DFT results

Crystal & Theory & r(Al···F) of the scissile bond in the transition structure [angstrom] & Magnitude of the imaginary vibrational wavenumber at the saddle point, slab kept rigid [1/cm] & Transition-state net Bader charge of the adsorbate [e] & ZPE correction to the forward barrier [eV] \\
\hline
elementary step Al(C$_2$H$_5$)F$_2$* + * → Al(C$_2$H$_5$)F* + F* on Al$_3$Ti(110) with Al termination & rev-vdW-DF2 & 3.12 & 120 & -1.44 & -0.02 \\
AlF$_3$* dissociation to AlF$_2$* + F* on the IrAl(110) surface exposing both Al and Ir & rev-vdW-DF2 & 2.98 & 93 & -0.44 & -0.03 \\